Simulation summary

SiO2 on 4H-SiC(1-100), C atom (bonded to 4 Si at 1.86 to 1.90 Å; 2.3 Å from the defect's centre; 3.7 Å into the 4H-SiC from the interface) at interstitial H (charge -1; 5.5 Å into the 4H-SiC from the interface) in a stack by PBEsol ΔSCF on HSE06 geometries (remark: atoms' shifts narrowly missed their lab check; one small model of the interface) -> EB(C 1s, with defect) − EB(C 1s, same atom without defect) -0.68 eV, initial-state component of the C 1s CLS vs. the same atom in the defect-free cell -0.67 eV, C 1s chemical shift due to final-state effects, relative to the same atom in the defect-free system -0.01 eV
Pca2₁ HfO₂ with 6.25% Tm on cation sites, compensated by vacancies on 1.56% of O sites, stress-free, one quasi-random Hf30Tm2O63 cell, lowest unconstrained path found for polarization reversal in 32 formula units by DFT (LDA) (remark: not checked against measurements) -> polarization switching barrier 50.7 meV per formula unit
hydroxyl-covered (0001) face of alpha-Al₂O₃ bearing 15.3 bridged OH groups per square nanometre, surface O atom (bonded to 2 Al, and to Al of the adsorbate; accepting an H bond from O; level with the adsorbate-free surface's top heavy atom) beside the adsorbed product of the step O-AlH2(NEtMe2)* + H2O → O-AlH(OH)(NEtMe2)* + H2 (earlier: AlH3(NEtMe2) binds at O-H and loses H as H2), coverage 0.73 per nm² by r2SCAN ΔSCF on r2SCAN+rVV10 geometries (remark: its lab check passed, but had no case like this; the product may have lower forms) -> O 1s binding energy (referenced to the vacuum level of the adsorbate-free surface, calibrated to one measured line) 533.47 eV, O 1s chemical shift referenced to the substrate's own O 1s line -0.77 eV, initial-state O 1s chemical shift referenced to the substrate signal -0.96 eV, core-hole screening contribution to the O 1s BE shift relative to the substrate signal 0.19 eV
unsupported (110) nanosheet comprising 4 cationic layers of orthorhombic Pbcn-Hf₀.₅Zr₀.₅O₂, indexed on a 5.0 × 5.7 × 5.2 Å cell, Hf and Zr in alternate planes, with 2 H2O taken up on each face per 39 Å² cell by PBEsol on r2SCAN+rVV10 geometries (remark: not checked against measurements; sensitive to the arrangement of H) -> size of the vacuum-level shift from one face to the other 0.00 eV
AlN, Zr–H complex (Zr_Al–Hᵢ), charge -1, spin 1/2, about Cs symmetry, nucleus: N with 4 Al at 1.83 to 1.92 Å, 3.63 Å from the atom with the most spin by r2SCAN on HSE06 geometries -> CQ(¹⁴N) -0.82 MHz, net spin within the atom's Voronoi cell 0.024 electrons
monoclinic HfO₂, C–Mg complex (C_O–Mg_Hf), charge 0, spin 1, on the O site with 3 Hf at a mean 2.08 Å, about C1 symmetry, nucleus: O with 3 Hf at 2.02 to 2.11 Å, 2.73 Å from the atom with the most spin by PBEsol on HSE06 geometries (remark: the ground state is unsure) -> a_iso(¹⁷O) -7.52 MHz, anisotropic ¹⁷O hyperfine coupling constant b (A∥ = a + 2b) -3.37 MHz, net spin within the atom's Voronoi cell 0.048 electrons
α-cristobalite SiO₂(101) surface with 4.9 single silanol groups per nm², band of the Si-O stretch of OH bonded to Hf and Si (one mode per cell) at the reacting site after the step O-Hf(NEtMe)(OH)2* + H2O → O-Hf(OH)3* + HNEtMe (earlier: Hf(NEtMe)4 binds at O-H and loses NEtMe as HNEtMe, then H2O replaces the grafted group's NEtMe with OH, releasing HNEtMe (twice)), 1.6 nm² cell by rev-vdW-DF2 (remark: the product may have lower forms) -> d_avg of the bonds involved in the stretching mode 1.682 Å
NbI₅ + CH₃CH(CH₃)OH → Nb(CH₃CH(CH₃)O)I4 + HI (protonolysis, gas phase) by PBE0-D3(BJ)//ωB97X-D3(BJ) (remark: the same calculation in ωB97M-V missed its lab check on activation energies) -> ΔH‡(298 K) relative to separated reactants on the singlet surface -4.4 kJ mol⁻¹
amorphous In₂O₃ capped with amorphous HfO₂, Hf atom (bonded to 5 O at 2.01 to 2.19 Å and 1 F at 2.11 Å; bonded to the added F; 5.7 Å into the amorphous HfO2 from the other interface) at an O vacancy with added F (charge +1; 5.5 Å into the amorphous HfO2 from the interface) in a stack by r2SCAN ΔSCF on HSE06 geometries (remark: atoms' shifts narrowly missed their lab check; one small model of the interface; the frozen core made Hf's shifts 21% too large in test molecules) -> hafnium 4f binding energy minus its average over the interior of the amorphous HfO₂ lacking the defect 0.49 eV
diffusion of the interstitial H along the coincidence interface of C54 TiSi2(001) with bcc Ta(110), matched at 6:15 surface cells, rotated by 10.7°, Ta strained by 1.6% and 0.2%, with a the shortest axis and c the longest by RPBE (remark: the same calculation in r2SCAN missed its lab check; an idealized interface) -> defect segregation energy, E_seg, from the TiSi₂ bulk to the boundary (negative for attraction) -0.88 eV
clean c-TaN(100) with a distorted structure, surface Ta atom (bonded to 5 N, and to F of the adsorbate; 0.5 Å below the adsorbate-free surface's top heavy atom) beside reacted CF3 (split into CF2 (on Ta) and F (on Ta)), coverage 0.65 per nm² by PBEsol ΔSCF on r2SCAN+rVV10 geometries (remark: its lab check passed, but had no case like this; the thin slab distorts; the surface is metastable, as it has a lower form; the slab is probably too thin, so it may be 0.4 eV off; other products may be lower) -> Ta 4f7/2 chemical shift referenced to the substrate's own Ta 4f7/2 line 0.22 eV
the aqueous cleavage of the Si-Si bond of Si(OH)F-Si on an edge of a ten-atom cage cut from silicon and capped with H, as on a (100) face (a cluster model of silicon) by water (helped by NH3), 3 further explicit waters, etchant at 1 mol/L, associative path by ωB97M-V/C-PCM//B3LYP-D4 (remark: this method missed its lab check; the change with temperature is unreliable) -> log10 of the Eyring rate constant per bond (s⁻¹) at 80 °C and 1 M etchant 3.7
aqueous Ti(OH)₃-OTi(OH)₃ + HCl reaction (Ti–O cleavage, TiO₂ cluster model), 3 further explicit waters, etchant at 1 mol/L, its parts already together, a path on which the metal first binds the new group by ωB97M-V/SMD//B3LYP-D4 (remark: this method missed its lab check; the metal has fewer neighbors than in many solids, so may react far more easily than its film; the metal may hold too few waters; ωB97M-V's barriers on metals are below measured ones; forms with a further bridge, which can be much lower, were left out) -> implicit solvation contribution to the free energy barrier at 25 °C -10.4 kJ mol⁻¹, ZPE correction to the activation free energy at 25 °C 5.4 kJ mol⁻¹, thermal correction to ΔH‡ at 25 °C (ZPE not included) -1.7 kJ mol⁻¹, entropy term (-TΔS) of the free energy barrier at 25 °C 5.1 kJ mol⁻¹
gas-phase dissociative ionization e⁻ + Ti(CH2Ph)Cl3 → TiCl3 + CH2Ph⁺ + 2 e⁻ by r2SCAN-D4//ωB97X-D3(BJ) (remark: not checked against measurements) -> thermochemical threshold Eth(0 K) 9.27 eV
parallel bilayer of CdI2-type ZnCl2 on GaS in AbbA BcA stacking, sites lettered from the bottom, anions in capitals, strained to a common lattice by optB86b-vdW (remark: not checked against measurements) -> theoretical electronic band gap 2.5 eV
amorphous In-Ga-Zn oxide (In:Ga:Zn = 5:1:6), O atom (bonded to 2 In and 2 Zn; 3.66 Å from the defect) at an O vacancy holding two H (charge 0; as one H on metal and a hydroxyl; the missing O was bonded to 2 In and 1 Ga; nearest metals Ga at 1.9 Å, In at 2.3 Å, In at 2.5 Å, Zn at 3.2 Å and Zn at 3.8 Å) by LAK on r2SCAN geometries (remark: such values missed their lab check; a learned potential made the glass; it may ionize in a larger cell) -> ¹⁷O NMR quadrupolar coupling parameter C_Q -2.27 MHz
beta-Si₃N₄ (space group P6₃/m), Ag substituting for Si (Ag_Si), charge +1, spin 2, about Cs symmetry, nucleus: N with 2 Si at 1.71 Å and 1 Ag at 2.05 Å, 3.08 Å from the atom with the most spin by r2SCAN on HSE06 geometries (remark: the ground state is unsure; in a test radical the isotropic part was over 25% off the all-electron value) -> isotropic ¹⁴N hfcc 10.3 MHz, ¹⁴N anisotropic hyperfine constant b (A∥ = a + 2b) 5.13 MHz
monoclinic ZrO₂, Sc–Si complex (Sc_Zr–Si_Zr), charge -1, C1 symmetry, local vibrational mode: the 3rd highest of 3, mainly a stretch of O-Si by PBEsol at r2SCAN's lattice (remark: its lab check passed, but had no case like this) -> harmonic frequency 826 cm-1
the aqueous cleavage of the Ge-Si bond of Ge(SiH3)(OH)2-SiH3 (a cluster model of SiGe) by HF2⁻, 6 further explicit waters, etchant at 1 mol/L, associative path by PBE0-D3(BJ)/SMD//B3LYP-D4 (remark: this method missed its lab check; the change with temperature is unreliable; ωB97M-V's barriers for Ge and SiGe are far above those from measured etch rates) -> log10 of the Eyring rate constant per bond (s⁻¹) at 80 °C and 1 M etchant -8.2
HfSiO₄ (space group I4₁/amd), B–F complex (B_Si–F_O), charge +1, spin 1/2, about Cs symmetry, nucleus: O with 1 Si at 1.63 Å and 2 Hf at 2.09 to 2.34 Å, 2.85 Å from the atom with the most spin, mean of 2 alike by hybrid DFT (HSE06) -> a_iso(¹⁷O) -3.37 MHz, anisotropic ¹⁷O hyperfine coupling constant b (A∥ = a + 2b) -3.63 MHz, net spin within the atom's Voronoi cell 0.019 electrons, net s-electron spin within the atom's projector augmented-wave sphere 0.001 electrons, spin-up minus spin-down p occupation in the atom's PAW sphere 0.017 electrons
(001)-oriented Si₀.₇₅Ge₀.₂₅ (2×1 surface, H-capped apart from the active site), band of the antisymmetric deformation of SiH3 bonded to Si (4 modes per cell) at the reacting site after the step Si2H6(g) → SiH3* + SiH3* (at the two atoms of one dimer (bare Si and bare Si)), 2.4 nm² cell by rev-vdW-DF2 (remark: the product may have lower forms) -> intensity-weighted band center in the harmonic approximation 904 cm-1
monoclinic HfO2(010) between W(110) electrodes with 5.6 more O per nm², added C atom (bonded to 3 W at 2.03 to 2.54 Å and 2 Hf at 2.23 to 2.36 Å; 1.5 Å outside the electrode's outer plane) at C on O's site (1.5 Å outside the electrode's outer plane) in a stack by DFT (r2SCAN) (remark: one small model of the interface) -> ground-state atoms-in-molecules (AIM) charge on C -1.64 e
amorphous In-Ga-Zn oxide (In:Ga:Zn = 1:3:2), O atom (neighbours Ga at 1.80 Å (which has 5 O), Zn at 2.00 Å (5 O), In at 2.12 Å (5 O); 3.04 Å from the defect) at an O vacancy (charge +2; the missing O was bonded to 2 Ga and 1 Zn; nearest metals Ga at 1.9 Å, Zn at 2.1 Å, Ga at 2.6 Å, Ga at 3.2 Å and Zn at 3.3 Å) by r2SCAN ΔSCF (remark: not checked against measurements; a learned potential made the glass; without the cell's charged background, about 0.2 eV higher per unit of positive charge) -> O 1s BE shift vs. mean O BE of the defect-free film -0.19 eV
amorphous In-Ga-Zn-O (In:Ga:Zn = 1:4:1), In atom (bonded to 6 O; 3.27 Å from the defect) at an O vacancy holding two H (charge +2; as one H on metal and a hydroxyl; the missing O was bonded to 1 In, 1 Ga and 2 Zn; nearest metals Zn at 1.9 Å, Zn at 2.0 Å, Ga at 2.2 Å, In at 2.4 Å and Ga at 3.5 Å) by HSE06 on r2SCAN geometries (remark: such values missed their lab check, which had only other elements; a learned potential made the glass; the structure isn't a minimum in HSE06; the sign means little, as η is near 1) -> ¹¹⁵In quadrupole coupling C_Q (eQV_zz/h) 250 MHz
Cl interstitial in 2:3:1 (In:Ga:Zn) amorphous In-Ga-Zn oxide, at a site where it rests at charge -1 as a chloride ion, with Cl bonded to In at 2.57 Å, In at 2.65 Å, In at 2.76 Å, Fermi level at the conduction band minimum, against ½Cl2 by hybrid DFT (HSE06) (remark: a learned potential made the glass; not checked against measurements; one site in one model) -> E^f (q = -1) -0.85 eV
amorphous In-Ga-Zn-O (In:Ga:Zn = 3:1:1), O atom (bonded to 1 In, 1 Ga and 1 Zn; 3.82 Å from the defect) at interstitial H (charge +1; as a hydroxyl; nearest metals In at 2.3 Å, In at 2.6 Å, In at 2.7 Å, In at 2.9 Å and In at 3.3 Å) by DFT (r2SCAN) (remark: such values missed their lab check; a learned potential made the glass; includes a lasting rearrangement of the glass) -> ¹⁷O NMR quadrupolar coupling parameter C_Q 5.57 MHz, EFG asymmetry parameter η 0.41
AlSb (space group F-43m), Sb on Al's site at the Al core of the 90° Shockley partial, Burgers vector 1/6⟨112⟩, line along ⟨110⟩, glide plane (111), core structure: glide set, with the double-period reconstruction, one defect per 17.5 Å of line by HSE06 on r2SCAN geometries (remark: the same calculation in r2SCAN missed its lab check in Si) -> dislocation binding energy of the defect with charge 0, positive if attractive 0.57 eV
gaseous RhH(PF3)4 by ωB97X-D3(BJ) -> μ_tot 0.47 D
the gas-phase abstraction Pt(CH3)2(cod) + F → Pt(CH2)(CH3)(cod) + HF, cod: 1,5-cyclooctadiene by PW6B95-D3(BJ)//ωB97X-D3(BJ) (remark: the same calculation in ωB97M-V missed its lab check on transition metals' reaction enthalpies) -> heat of reaction ΔH at 298 K -157.7 kJ mol⁻¹
bilayer of H-MoSTe (Te-Mo-S from the bottom) on MoSe2 with its upper layer shifted 1/6 of the cell's long diagonal from AbA AbA stacking, sites lettered from the bottom, anions in capitals, strained to a common lattice, AbA BcB is at 1/3 by r2SCAN+rVV10 (remark: not checked against measurements) -> relative energy with respect to AbA BcB stacking 38.43 meV per unit cell, vertical separation between the closest atomic planes of neighboring layers 3.808 Å, potential step (top vacuum minus bottom vacuum) -1424.8 mV
reactant complex of the gas-phase oxidative addition Rh(hfac)(CO) + HCl → RhH(hfac)Cl(CO), singlet; hfac: hexafluoroacetylacetonate by ωB97X-D3(BJ) -> entropy with respect to the infinitely separated reactants (298 K, 1 bar) -141.4 J/(mol K), Hirshfeld charge of the first reactant fragment -0.21 e
(2×2) adatom and rest-atom reconstruction of bare Si(111), Ga atom (in C2H6Ga; bonded to 2 C, and to Si of the surface) of reacted GaMe3 (split into C2H6Ga (on Si) and CH3 (on Si)), coverage 0.65 per nm² by r2SCAN ΔSCF on r2SCAN+rVV10 geometries (remark: its lab check passed, but had no case like this; the real surface's full reconstruction is left out; its calibration, in a metal, may not carry over; other products may be lower) -> Ga 2p3/2 binding energy (referenced to the vacuum level of the adsorbate-free surface, calibrated to one measured line) 1122.04 eV